Calculated properties

| Compound | Symmetry | Case | Method | Remark | Result |
|---|---|---|---|---|---|
| hcp Ta | P63/mmc | - | MS2 | - | electronic density of states near the Fermi level (within about 0.2 eV) 1.238 states/eV per atom; ΔE vs. BCC 295.9 meV atom⁻¹ |
| AlB<sub>2</sub>Sb<sub>3</sub> | Fmm2 | - | LDA | - | cell volume per atom 23.9 Å^3/atom |
| AlInN2 | R-3m | - | rev-vdW-DF2 | doubtful | electron effective mass 0.16 mₑ |
| A-La<sub>2</sub>O<sub>3</sub> | - | +3% biaxial strain in the (0001) plane, other dimensions held | PET-OMat-S+D3(BJ) (machine-learned potential) | - | strain energy E<sub>s</sub> 27.45 meV atom⁻¹; mean in-plane stress σ<sub>∥</sub> (positive = tensile) 8.410 GPa |